At the DFT-LDA level, phosphorus on the carbon site (P_{C}) (site 6 of 6) in C₆Si₅Sn in P3m1, trigonal (1 of 24 replaced) (remark: doubtful) shows a net spin moment of the cell of 0.001 μB and a largest spin moment on one atom of 0.000 μB.
At the r2SCAN meta-GGA level, PtNiSi2 in Pmn21 shows a volume of 13.6 Å³/atom.
At the DFT (PBEsol) level, thortveitite-type Mn₂O₇P₂ (remark: not the ground state) shows a formation energy of -2.00 eV/atom.
At the DFT (PBEsol) level, PtPd2Ni3Si3 in Amm2 shows a bulk modulus of 220 GPa.
At the DFT (PBEsol) level, a (001) surface slab of W (thickness ≈ 14 Å) shows a work function of 4.23 eV.
According to MACE-MPA-0 (machine-learned potential), a neutral oxygen vacancy (V_{O}) (next to 1 Ti and 2 Zr) in O₄TiZr in P2/c, monoclinic (36-atom supercell, referenced to the pure elements) has a formation energy of 5.41 eV.
At the vdW-DF level, a sheet of rhombohedral Bi2Se3 in R-3m (2 layers) shows an ionization potential of 5.67 eV.
According to BLYP+D3(BJ), the (010) facet of As₂Ga₃Sb in Imm2, orthorhombic (film thickness 18.5 Å) (remark: doubtful: it includes the strain energy of another functional's geometry) has a surface energy of 0.99 J/m2.